Computed values

amorphous InGaZnO4, In atom (bonded to 5 O; 3.08 Å from the defect) at interstitial H (charge -1; as H on metal; nearest metals Zn at 1.6 Å, Ga at 1.8 Å, Ga at 2.7 Å, In at 3.1 Å and Ga at 3.3 Å) / HSE06 on r²SCAN geometries (remark: such values missed their lab check, which had only other elements; a learned potential made the glass; usually not the lowest form at this charge) / quadrupole coupling constant C_Q of ¹¹⁵In: -229 MHz